Calculated properties

Formula & Symmetry & System & Theory & Remark & Result \\
\hline
monoclinic hafnium dioxide & P2$_1$/c & complex of tin substituting for hafnium and interstitial oxygen, charge +2, atom: Hf with 8 O at 2.04 to 2.26 Å, 2.3 Å from the defect & HSE06 ΔSCF on r2SCAN geometries & such values missed their lab check, which had only other elements; the frozen core may make Hf's shifts 10 to 20% too large & ΔBE(Hf 4f) vs. defect-free bulk 0.79 eV \\
stack of HfO$_2$ (monoclinic, (010) orientation) between TiN(001) electrodes with its oxygen content raised by 3.7 atoms/nm² & - & Hf atom (bonded to 5 O at 1.94 to 2.14 Å; 2.0 Å from the defect's centre; 3.2 Å into the monoclinic HfO2(010) from the electrode's outer plane) at an O vacancy (2.0 Å into the monoclinic HfO2(010) from the electrode's outer plane) in a stack & PBEsol ΔSCF on r2SCAN geometries & atoms' shifts narrowly missed their lab check; one small model of the interface; includes a wider rearrangement of the stack; atoms move off their sites; the defect has rebonded away from its first site; the shift's zero is unsure by a few tenths of an eV; the frozen core made Hf's shifts 21% too large in test molecules & Hf 4f binding energy shift referenced to the average in defect-free monoclinic HfO$_2$(010) at 3–5.5 Å from the metal -0.17 eV; Hf 4f binding-energy shift excluding final-state screening, referenced to the average 3 to 5.5 Å from the metal in monoclinic HfO$_2$(010) without the defect -0.17 eV; core-hole screening contribution to the Hf 4f BE shift, referenced to the average over sites 3–5.5 Å from the metal in defect-free m-HfO$_2$(010) 0.00 eV \\
amorphous SiO$_2$ with an amorphous HfO$_2$ overlayer (model #2) & - & Hf atom (bonded to 6 O at 2.00 to 2.47 Å; 3.4 Å into the amorphous HfO2 from the interface) in a stack & r2SCAN ΔSCF on HSE06 geometries & atoms' shifts narrowly missed their lab check; one small model of the interface; the frozen core made Hf's shifts 21% too large in test molecules & E$_B$ − ⟨E$_B$⟩ for Hf 4f (average taken inside the amorphous HfO$_2$) 0.46 eV \\
HfO$_2$ on Al$_2$O$_3$ (both amorphous) & - & Hf atom (bonded to 6 O at 1.91 to 2.27 Å; 2.2 Å into the amorphous HfO2 from the interface) in a stack & PBEsol ΔSCF on HSE06 geometries & atoms' shifts narrowly missed their lab check; one small model of the interface; the frozen core made Hf's shifts 21% too large in test molecules & E$_B$ − ⟨E$_B$⟩ for Hf 4f (average taken inside the amorphous HfO$_2$) -0.04 eV; initial-state (IS) term of the Hf 4f core-level shift (CLS) with the mean line inside the amorphous HfO$_2$ taken as zero -0.16 eV; core-hole screening contribution to the Hf 4f shift with respect to the average line in the interior of the amorphous HfO$_2$ 0.12 eV \\